{"compound": "trigonal Pt2LaSrSb2", "space_group": "P-3m1, trigonal", "method": "HSE06 hybrid DFT", "density of states within about 0.2 eV of the Fermi level [states/eV per atom]": 0.259}
{"compound": "tetragonal LiCa2SrBa", "space_group": "P4/mmm, tetragonal", "method": "r2SCAN meta-GGA", "density [g/cm³]": 2.147, "mean distance to the nearest neighbour [Å]": 3.365, "lattice constant a [Å]": 6.202, "lattice constant c [Å]": 6.275, "mean distance from the Li site to its 6 nearest neighbours [Å]": 3.113}
{"compound": "antiperovskite HgMn3N", "method": "LDA (VWN)", "remark": "not the ground state", "magnetic moment [μB per atom]": 1.8}
{"compound": "tetragonal Ni2Mn3", "space_group": "P4/mmm, tetragonal", "method": "GGA-PBEsol", "remark": "doubtful; without LO-TO splitting", "highest zone-center phonon [cm⁻¹]": 270}
{"compound": "monoclinic SiC3O8", "space_group": "C2, monoclinic", "method": "r2SCAN meta-GGA", "mean electronic relative permittivity": 2.599, "long-wavelength refractive index (mean over directions)": 1.612}
{"compound": "tetragonal WCu3As2", "space_group": "P-4m2, tetragonal", "system": "cell parameters taken from CrCu3As2", "method": "HSE06 hybrid DFT", "lowest optical phonon at the zone centre (negative if imaginary) [cm⁻¹]": 66.20}
{"compound": "orthorhombic TaCu3S2Te2", "space_group": "Cmm2, orthorhombic", "system": "uniaxially strained by -3% along [010]", "method": "GGA-PBEsol", "static dielectric constant": 9}
{"compound": "monoclinic ordered Zr0.5Ti0.5Te2", "space_group": "P2/m, monoclinic", "system": "(100) plane strained biaxially by -1.2%", "method": "r2SCAN+D3(BJ)", "remark": "doubtful", "density of states within about 0.2 eV of the Fermi level [states/eV per atom]": 0.303}
{"compound": "monoclinic BiInO4", "space_group": "P2/c, monoclinic", "system": "(001) plane strained biaxially by +1.5%", "method": "PET-OMAD-S (machine-learned potential)", "volume [Å³ per atom]": 13}
{"compound": "Ga7NP6", "space_group": "I-4m2", "method": "HSE06 hybrid DFT", "theoretical band gap [eV]": 1.6}
{"compound": "cubic CdSe", "space_group": "F-43m, cubic", "system": "uniaxially strained by -3% along [110]", "method": "GGA-PBEsol", "energy relative to the unstrained cell [meV/atom]": 3.598, "uniaxial stress, positive in tension [GPa]": -1.360}
{"compound": "t-HfO2", "system": "uniaxially strained by -1% along [110]", "method": "GGA-PBEsol", "static dielectric constant": 70, "expt.": "HfO2 (phase not stated): static permittivity = 25 (gate dielectric)"}
{"compound": "Lu3ScSe3O4", "space_group": "Amm2", "method": "GGA-PBEsol", "lowest optical phonon at the zone centre (negative if imaginary) [cm⁻¹]": 42.65}
{"compound": "orthorhombic Ni4Li2AsP3", "space_group": "Amm2, orthorhombic", "method": "DFT-LDA", "remark": "doubtful: it includes the strain energy of another functional's geometry", "energy of mixing from LiNi2P2 and LiNi2As2 in the I4/mmm structure [meV/atom]": 8.573}
{"compound": "4H-SiC", "system": "+1% equibiaxial strain in (10-10), other strain components zero", "method": "r2SCAN meta-GGA", "theoretical smallest direct gap [eV]": 3.736, "expt.": "unstrained SiC (cubic, F-43m): smallest direct gap = 6.0 eV (300 K)"}
{"compound": "orthorhombic ZnCo2ZrHf", "space_group": "Imm2, orthorhombic", "method": "GGA-PBEsol", "density of states within about 0.2 eV of the Fermi level [states/eV per atom]": 0.884, "shear modulus (Hill average) [GPa]": 48.78, "Young's modulus (Hill average) [GPa]": 133.0, "Poisson's ratio (Hill average)": 0.363, "longitudinal speed of sound in a polycrystal [km/s]": 4.779, "transverse speed of sound in a polycrystal [km/s]": 2.213}